DFT results

r²SCAN predicts that Hf6C2ON3 (C2/m) has a n(N 2p) per atom summed over filled states of 4.1 and an occupied N 2p band center relative to the Fermi level of -5.70 eV. r²SCAN predicts that Mn4Co5Ga (P4/mmm) has a slope of ln(magnetic moment) vs. ln(volume) of 0.43 and a bulk modulus of 190 GPa. r²SCAN predicts that Ba2SrIr3O12 (Cm) has a largest sphere-integrated spin magnetisation of 0.47 μB. HSE gives ScNbRh2Bi2 (Pmn21) a computed minimum direct band gap of 1.16 eV, a computed band gap in the presence of spin-orbit coupling of 0.86 eV and a computed direct band gap with SOC of 1.15 eV. HSE predicts that LaRhN (P42/mmc) has a computed band gap of 0.00 eV. r²SCAN predicts that Ca5Ag5Zn2 (C2/m) has a shortest Ag–Zn distance of 2.61 Å, a closest Ag–Ag contact distance of 2.88 Å, a shortest Ca–Ag distance of 3.10 Å and a shortest Ca–Zn distance of 3.11 Å. r²SCAN gives CrAsTe (Pca21) an E above hull of 6 meV per atom, a cohesive energy per atom of 3.22 eV atom⁻¹, a volumetric mass density of 6.45 g/cc and a ΔH_f (incl. SOC) of -0.336 eV atom⁻¹. HSE predicts that C7H7N3OS (P-1) has a computed minimum direct band gap of 3.72 eV and a computed band gap in the presence of spin-orbit coupling of 3.72 eV. GW (G0W0@r²SCAN) predicts that YB3O6 (Ibam) has a computed minimum direct band gap of 8.51 eV, a quasiparticle renormalization factor Z at the VBM of 0.81, a quasiparticle residue at the bottom of the conduction band of 0.86, a computed band gap in the presence of spin-orbit coupling of 8.24 eV and a computed direct band gap with SOC of 8.51 eV. r²SCAN predicts that LiIrPt2 (Cmmm) has a n(Ir 5d) per atom summed over filled states of 7.9, an occupied Ir 5d band center relative to the Fermi level of -3.18 eV, a n(Pt 5d) per atom summed over filled states of 9.0 and an occupied Pt 5d band center relative to the Fermi level of -3.56 eV. r²SCAN+U predicts that NbVO4 (C2221) has a niobium electric field gradient (V_zz) of -4.95 ×10²¹ V/m², a Nb quadrupolar asymmetry parameter η_Q of 0.10, an absolute value of eQV_zz/h at the niobium nucleus of 38.3 MHz, a maximum niobium nuclear quadrupole resonance (NQR) frequency of 6.38 MHz, a vanadium electric field gradient (V_zz) of -5.59 ×10²¹ V/m² and a V quadrupolar asymmetry parameter η_Q of 0.52. r²SCAN predicts that Sc8PdAg2 (C2/m) has an elastic tensor component C44 of 44.7 GPa, an elastic tensor component C55 of 21.2 GPa, an elastic tensor component C66 of 42.8 GPa, an elastic tensor component C15 of -5.6 GPa, an elastic tensor component C25 of 0.8 GPa and an elastic tensor component C35 of -2.0 GPa. r²SCAN gives Au2TiAl (P4/mmm) a net magnetization of 0.28 Bohr magnetons per atom. r²SCAN gives SrY2Rh9 (R-3m) a Sr 4d PDOS at E_F (states/eV/Sr atom) of 0.27, an Y 4d PDOS at E_F (states/eV/Y atom) of 0.22 and a Rh 4d PDOS at E_F (states/eV/Rh atom) of 1.11. r²SCAN gives AgZn2 (Cmcm) a bare intraband plasma frequency ħω_p of 8.45 eV, a minimum principal-axis bare plasma energy ħω_p,min of 7.66 eV, a lowest volume plasmon energy E_p of 9.69 eV, a localized surface plasmon resonance quality factor −ε_1/ε_2 at 633 nm of 0.64, a solar absorptance of an opaque sample of 24 % and a luminous transmittance T_lum for a 10 nm thin film of 22 %. r²SCAN gives Zr6SnBi2 (P-62m) (remark: metallic, and in good metals electrons carry most of the heat) a K/G of 2.43, a v_l of 4.45 km/s, a S-wave velocity V_S of 2.30 km/s, a Debye velocity of 2.57 km/s, a Debye temperature of 266 K and a glass limit of κ_lat of 0.61 W/(m·K). r²SCAN predicts that ScAgAl (P-62m) has an ε_2^inter(0.5 eV) of 15, an ε_2^inter(0.75 eV) of 44, an ε_2^inter(1 eV) of 65, an ε_2^inter(1.25 eV) of 34, an ε_2^inter(1.5 eV) of 24 and an ε_2^inter(2 eV) of 22. r²SCAN gives Ga2O3 (R3m) an elastic tensor component C11 of 348 GPa, an elastic tensor component C12 of 233 GPa, an elastic tensor component C13 of 110 GPa, an elastic tensor component C33 of 351 GPa, an elastic tensor component C44 of 95.1 GPa and an elastic tensor component C14 of 18.2 GPa. r²SCAN+rVV10 gives K4ThPu3Se8 (R-3m) a n(K 3p) per atom summed over filled states of 6.0, an occupied K 3p band center relative to the Fermi level of -15.13 eV, a n(Th 6d) per atom summed over filled states of 2.3, a n(Th 5f) per atom summed over filled states of 0.6, an occupied Th 5f band center relative to the Fermi level of -3.09 eV and a n(Pu 6d) per atom summed over filled states of 1.9. r²SCAN gives CaRu3B2 (P6/mmm) a mean local plus induced spin moment per Ru atom of 0.55 μB. r²SCAN gives Sc3InAl2 (P4/mmm) a n(Sc 3d) per atom summed over filled states of 1.9, an occupied Sc 3d band center relative to the Fermi level of -1.56 eV, a n(In 5s) per atom summed over filled states of 1.1, an occupied In 5s band center relative to the Fermi level of -5.96 eV, a n(In 5p) per atom summed over filled states of 2.4 and an occupied In 5p band center relative to the Fermi level of -2.67 eV. r²SCAN+rVV10 predicts that C20H16Cl2N4O8Pt (P-1) has a formation energy of -0.06 eV atom⁻¹. r²SCAN predicts that Cs2RbRuF6 (Fm-3m) has an electron density-of-states effective mass of 6.7 m₀, an effective density of states for electrons at T = 300 K of 4.3e+20 cm^-3, an energy separation to the next conduction band of the same spin of 1.75 eV, an energy offset to the CBM of the other spin channel of 1.61 eV, a hole mass of 31 m₀ and an effective hole mass for density of states calculations of 23 m₀. r²SCAN+rVV10 predicts that KEu2Cd2Sb3 (Pnma) has a mean K Bader volume of 21.6 Å³, a mean Eu Bader volume of 22.4 Å³, a mean Cd Bader volume of 24.0 Å³ and a mean Sb Bader volume of 42.1 Å³. r²SCAN+rVV10 predicts that K2TlGaI4 (P2/m) has a shortest Ga–I distance of 3.36 Å, a shortest K–I distance of 3.44 Å and a shortest Tl–I distance of 3.46 Å. r²SCAN+rVV10 gives YCuSnSe3 (P21/m) a tin electric field gradient (V_zz) of 2.84 ×10²¹ V/m² and a Sn quadrupolar asymmetry parameter η_Q of 0.95. r²SCAN gives PdCuP (F-43m) a n(Pd 4d) per atom summed over filled states of 9.1, an occupied Pd 4d band center relative to the Fermi level of -3.81 eV, a n(Cu 3d) per atom summed over filled states of 9.7, an occupied Cu 3d band center relative to the Fermi level of -3.35 eV, a n(P 3p) per atom summed over filled states of 3.9 and an occupied P 3p band center relative to the Fermi level of -4.84 eV. r²SCAN predicts that ScCo2AlC (Cmcm) has a reflectance (λ = 450 nm) of 46 %, a reflectance (λ = 550 nm) of 51 %, a reflectance (λ = 633 nm) of 50 % and a reflectance (λ = 650 nm) of 51 %. r²SCAN predicts that Sc3Rh4P4 (Immm) has a Sc 3d PDOS at E_F (states/eV/Sc atom) of 0.44, a Rh 4d PDOS at E_F (states/eV/Rh atom) of 0.43 and a P 3p PDOS at E_F (states/eV/P atom) of 0.23. r²SCAN gives TaPdB (Cmcm) a closest B–B contact distance of 1.79 Å, a shortest Pd–B distance of 2.35 Å and a shortest Ta–B distance of 2.41 Å. r²SCAN gives Zr2Ni3Zn9 (C2/c) a zirconium electric field gradient (V_zz) of -1.90 ×10²¹ V/m², a Zr quadrupolar asymmetry parameter η_Q of 0.78, an absolute value of eQV_zz/h at the zirconium nucleus of 8.10 MHz and a maximum zirconium nuclear quadrupole resonance (NQR) frequency of 2.22 MHz. r²SCAN predicts that Y4Ir3Ge (Pmm2) has a K_0 of 105 GPa.